Calculated properties

formula; space group; system; method; remark; isotropic ⁶⁹Ga hyperfine coupling a [MHz]; axial ⁶⁹Ga hyperfine coupling b (A∥ = a + 2b) [MHz]
wurtzite gallium nitride; P63mc; substitutional W on the Ga site, charge +2, spin 1/2, about Cs symmetry, nucleus: Ga with 4 N at 1.91 to 2.06 Å, 3.2 Å from the atom with the most spin, mean of 2 alike; PBEsol on HSE06 geometries; the isotropic part lacks core polarization; 37.5; 1.38